one H2O molecule on a free-standing h-BN monolayer with a four-atom, N-centred triangular pore, each of the 6 pore-edge atoms saturated by one H, at the equilibrium physisorption geometry by r²SCAN+rVV10 → center-of-mass height h_COM measured from the sheet midplane 1.78 Å, lateral offset d∥ of the centre of mass relative to the defect centre 0.84 Å, angle between the line from the molecule's O to the mean of its H and the normal that points away from the sheet 61 degrees, charge carried by the molecule according to Bader partitioning 0.01 e, minimum molecule–sheet distance d(O_mol–H_sheet) 2.08 Å, minimum molecule–sheet distance d(H_mol–B_sheet) 2.49 Å